Compound, Case, Method, Remark, "Log10 of the net rate per site in s⁻¹, ignoring competing reactions (150 °C)", "Log10 of the net rate per site in s⁻¹, ignoring competing reactions (250 °C)", "Log10 of the net rate per site in s⁻¹, ignoring competing reactions (350 °C)", "Log10 of the net rate per site in s⁻¹, ignoring competing reactions (450 °C)"
a-Si3N4 slab terminated by NH2 (4.3 nm⁻²) and NH (4.3 nm⁻²), "reaction N-H* + Ru(dmbd)(CO)3 → N-Ru(CO)3(dmbd·H)* (Ru(dmbd)(CO)3 = tricarbonyl(2,3-dimethylbutadiene)ruthenium), 1.16 nm² supercell, gas pressure 10 Pa", transition-state theory on ωB97M-V//r2SCAN+rVV10, "r2SCAN+rVV10 missed its lab check on sticking probabilities; a lower path may exist; its edge-sharing tetrahedra may be unusually reactive; one patch of a glass that a learned potential made; the product can fall back, so it assumes a further step that takes 1 s; the slab has a lower form; with estimated vibrations", -21.3, -19.8, -18.8, -18.0